Computed values

Calculations on Ag8GeTe6 (Pmn2_1, No. 31) with r2SCAN+SOC yield a spin splitting of the valence band of 0.00 meV, an α (VB spin splitting) of 0.07 eV Å, a conduction band spin-splitting energy of 16 meV and a k-linear conduction-band spin-splitting coefficient of 0.54 eV Å.
With r2SCAN+SOC, we obtain for La6ZnGe2S14 (P3, No. 143) a spin splitting of the valence band of 0.00 meV and a conduction band spin-splitting energy of 2 meV.
With r2SCAN+SOC, we obtain for Cs2SnBr2Cl2 (I4/mmm, No. 139) a spin splitting of the valence band of 0.00 meV, an α (VB spin splitting) of 0.00 eV Å, a conduction band spin-splitting energy of 0.00 meV and a k-linear conduction-band spin-splitting coefficient of 0.00 eV Å.
With r2SCAN+SOC, we obtain for CsSc3(SeO3)2F6 (P-3m1, No. 164) a spin splitting of the valence band of 0.00 meV, an α (VB spin splitting) of 0.00 eV Å, a conduction band spin-splitting energy of 0.00 meV and a k-linear conduction-band spin-splitting coefficient of 0.00 eV Å.
Calculations on Cs3K2NpO6 (C2/m) with r2SCAN+SOC yield a spin splitting of the valence band of 0.00 meV, an α (VB spin splitting) of 0.00 eV Å, a conduction band spin-splitting energy of 0.00 meV and a k-linear conduction-band spin-splitting coefficient of 0.00 eV Å.
Calculations on C2H6Br3InSe (Pnma) with r2SCAN+SOC yield a spin splitting of the valence band of 0.00 meV, an α (VB spin splitting) of 0.00 eV Å, a conduction band spin-splitting energy of 0.00 meV and a k-linear conduction-band spin-splitting coefficient of 0.00 eV Å.
With r2SCAN+SOC, we obtain for CsNaPo (P4/nmm) a spin splitting of the valence band of 0.00 meV, an α (VB spin splitting) of 0.00 eV Å, a conduction band spin-splitting energy of 0.00 meV and a k-linear conduction-band spin-splitting coefficient of 0.00 eV Å.
Calculations on CaBi2O6 (P4_2/mnm, No. 136) with r2SCAN+SOC yield a spin splitting of the valence band of 0.00 meV, an α (VB spin splitting) of 0.00 eV Å, a conduction band spin-splitting energy of 0.00 meV and a k-linear conduction-band spin-splitting coefficient of 0.00 eV Å.
Calculations on Rb3AlH6 (Fm-3m, No. 225) with r2SCAN+SOC yield a spin splitting of the valence band of 0.00 meV, an α (VB spin splitting) of 0.00 eV Å, a conduction band spin-splitting energy of 0.00 meV and a k-linear conduction-band spin-splitting coefficient of 0.00 eV Å.
Calculations on Sr3SiO5 (I4/mcm, No. 140) with r2SCAN+SOC yield a spin splitting of the valence band of 0.00 meV, an α (VB spin splitting) of 0.00 eV Å, a conduction band spin-splitting energy of 0.00 meV and a k-linear conduction-band spin-splitting coefficient of 0.00 eV Å.
With r2SCAN+SOC, we obtain for K6MgO4 (P6_3mc, No. 186) a spin splitting of the valence band of 0.00 meV and a conduction band spin-splitting energy of 0.00 meV.
With r2SCAN+SOC, we obtain for SrSnSe2 (Pmn21) a spin splitting of the valence band of 20 meV and a conduction band spin-splitting energy of 91 meV.
With r2SCAN+SOC, we obtain for Cu2ZrTe2S (C2/m, No. 12) a spin splitting of the valence band of 0.00 meV, an α (VB spin splitting) of 0.00 eV Å, a conduction band spin-splitting energy of 0.00 meV and a k-linear conduction-band spin-splitting coefficient of 0.00 eV Å.
With r2SCAN+SOC, we obtain for RbSnBr2Cl (I4/mcm, No. 140) a spin splitting of the valence band of 0.00 meV, an α (VB spin splitting) of 0.00 eV Å, a CB split-off energy of 0.48 eV, a conduction band spin-splitting energy of 0.00 meV and a k-linear conduction-band spin-splitting coefficient of 0.00 eV Å.
With r2SCAN+SOC, we obtain for ordered Cs1.5Rb0.5KAs (P3m1, No. 156) a spin splitting of the valence band of 0.00 meV and a conduction band spin-splitting energy of 0.00 meV.
With r2SCAN+SOC, we obtain for Cu2HgGeSe2S2 (Fmm2, No. 42) a spin splitting of the valence band of 37 meV, a conduction band spin-splitting energy of 16 meV and a k-linear conduction-band spin-splitting coefficient of 0.73 eV Å.
With r2SCAN+SOC, we obtain for CaTiO3 (P4mm) a spin splitting of the valence band of 0.00 meV and a conduction band spin-splitting energy of 0.00 meV.
With r2SCAN+SOC, we obtain for CsYCuCl5 (C2/c, No. 15) a spin splitting of the valence band of 0.00 meV, an α (VB spin splitting) of 0.00 eV Å, a conduction band spin-splitting energy of 0.00 meV and a k-linear conduction-band spin-splitting coefficient of 0.00 eV Å.
With r2SCAN+SOC, we obtain for Tl2AlF5 (Cmcm) a spin splitting of the valence band of 0.00 meV, an α (VB spin splitting) of 0.00 eV Å, a conduction band spin-splitting energy of 0.00 meV and a k-linear conduction-band spin-splitting coefficient of 0.00 eV Å.
Calculations on Li2PbCdF8 (Cmmm, No. 65) with r2SCAN+SOC yield a spin splitting of the valence band of 0.00 meV, an α (VB spin splitting) of 0.00 eV Å, a conduction band spin-splitting energy of 0.00 meV and a k-linear conduction-band spin-splitting coefficient of 0.00 eV Å.
Calculations on Sr4Nb2O9 (P6_3/m, No. 176) with r2SCAN+SOC yield a spin splitting of the valence band of 0.00 meV, an α (VB spin splitting) of 0.00 eV Å, a conduction band spin-splitting energy of 0.00 meV and a k-linear conduction-band spin-splitting coefficient of 0.00 eV Å.
Calculations on ordered Mg0.5Zn0.5Se (Pnma, No. 62) with r2SCAN+SOC yield a spin splitting of the valence band of 0.00 meV, an α (VB spin splitting) of 0.00 eV Å, a conduction band spin-splitting energy of 0.00 meV and a k-linear conduction-band spin-splitting coefficient of 0.00 eV Å.
With r2SCAN+SOC, we obtain for cubic double perovskite Ba2YNbO6 a spin splitting of the valence band of 0.00 meV, an α (VB spin splitting) of 0.00 eV Å, a CB split-off energy of 0.069 eV, a conduction band spin-splitting energy of 0.00 meV and a k-linear conduction-band spin-splitting coefficient of 0.00 eV Å.
Calculations on NaYGe2Br8 (P-1) with r2SCAN+SOC yield a spin splitting of the valence band of 0.00 meV, an α (VB spin splitting) of 0.00 eV Å, a conduction band spin-splitting energy of 0.00 meV and a k-linear conduction-band spin-splitting coefficient of 0.00 eV Å.
With r2SCAN+SOC, we obtain for Bi4HgSeS6 (C2/m) a spin splitting of the valence band of 0.00 meV, an α (VB spin splitting) of 0.00 eV Å, a conduction band spin-splitting energy of 0.00 meV and a k-linear conduction-band spin-splitting coefficient of 0.00 eV Å.
Calculations on ZnBeSe2 (P3m1, No. 156) with r2SCAN+SOC yield a spin splitting of the valence band of 0.00 meV, a conduction band spin-splitting energy of 0.00 meV and a k-linear conduction-band spin-splitting coefficient of 0.09 eV Å.
With r2SCAN+SOC, we obtain for Na2PtBr4 (I4/mmm, No. 139) a spin splitting of the valence band of 0.00 meV, an α (VB spin splitting) of 0.00 eV Å, a conduction band spin-splitting energy of 0.00 meV and a k-linear conduction-band spin-splitting coefficient of 0.00 eV Å.
Calculations on Ba2Sn(OH)8 (P21/c) with r2SCAN+SOC yield a spin splitting of the valence band of 0.00 meV, an α (VB spin splitting) of 0.00 eV Å, a conduction band spin-splitting energy of 0.00 meV and a k-linear conduction-band spin-splitting coefficient of 0.00 eV Å.
With r2SCAN+SOC, we obtain for AgPO2F2 (C2/c, No. 15) a spin splitting of the valence band of 0.00 meV, an α (VB spin splitting) of 0.00 eV Å, a conduction band spin-splitting energy of 0.00 meV and a k-linear conduction-band spin-splitting coefficient of 0.00 eV Å.
Calculations on Na3NiCo3O8 (R-3m) with r2SCAN+SOC yield a spin splitting of the valence band of 0.00 meV, an α (VB spin splitting) of 0.00 eV Å, a conduction band spin-splitting energy of 0.00 meV and a k-linear conduction-band spin-splitting coefficient of 0.00 eV Å.
Calculations on C5H9N3S (P-1, No. 2) with r2SCAN+SOC yield a spin splitting of the valence band of 0.00 meV, an α (VB spin splitting) of 0.00 eV Å, a conduction band spin-splitting energy of 0.00 meV and a k-linear conduction-band spin-splitting coefficient of 0.00 eV Å.
Calculations on KNa2ScCl6 (R3) with r2SCAN+SOC yield a spin splitting of the valence band of 29 meV, a conduction band spin-splitting energy of 14 meV and a k-linear conduction-band spin-splitting coefficient of 0.07 eV Å.